K2CoVO4(OH) (space group P21) (element: V) was studied in r²SCAN+U, where its V_zz(V) equals -0.84 10²¹ V/m², its vanadium quadrupole asymmetry parameter equals 0.46, its vanadium-51 quadrupolar coupling equals 1.06 MHz and its frequency ν_NQR of the highest ⁵¹V NQR transition equals 0.22 MHz.